r2SCAN meta-GGA gives an O atom (bonded to 3 In and 1 Ga at 2.00 to 2.29 Å) in In-Ga-Zn oxide (amorphous, 2:1:1 metal atomic ratio) (quenched sample no. 6, free of defects) (remark: such values missed their lab check; a learned potential made the glass) an electric quadrupole coupling constant C_Q of the O-17 nucleus of 1.34 MHz and a quadrupolar asymmetry of 0.73.